Calculated properties

tetragonal PtTi2Zn in #99
functional: DFT (LDA)
remark: doubtful: it includes the strain energy of another functional's geometry
E_f: -0.52 eV per atom

trigonal Nb3ReS4Se4 in #156, +2% biaxial strain in the (0001) plane, other dimensions held
functional: GFN1-xTB (tight binding)
remark: doubtful: it relaxed to a cell whose proportions differ from the given one's by over 8%
calculated energy band gap: 0.00 eV

tetragonal CSi3 in #115, +6.75% shear strain between [100] and [001]
functional: DFT (r2SCAN)
remark: doubtful: it includes the strain energy of another functional's geometry
total energy per atom referenced to zero strain: 26.16 meV per atom

orthorhombic Hg6SSeTe4 in #21
functional: PET-MAD-S 1.6+D3(BJ) (machine-learned potential)
VRH shear modulus G: 11.66 GPa
Young's modulus E in the Hill approximation: 32.16 GPa
Poisson's ratio (Voigt–Reuss–Hill average): 0.379
polycrystalline longitudinal sound velocity: 2.764 km s⁻¹
aggregate shear-wave velocity VS: 1.221 km s⁻¹
θD^el: 128.8 K

Ru3RhCo2Al6 in Cm, -3.6% biaxial strain in the (001) plane
functional: DFT-PBEsol
calculated energy band gap: 0.00 eV

monoclinic Co4GeSi3 in #6
functional: PET-OMat-S (machine-learned potential)
lowest zone-center optical phonon frequency (negative if imaginary): 146.4 1/cm

GaInS2, 2D form
functional: DFT-PBE
remark: doubtful
harmonic mean of the directional hole effective masses: 3.374 m_e

orthorhombic AgW in #65
functional: DFT-PBEsol
electronic density of states near the Fermi level (within about 0.2 eV): 0.658 states/eV per atom
mean Fermi velocity ⟨vF⟩: 5.606 10⁵ m/s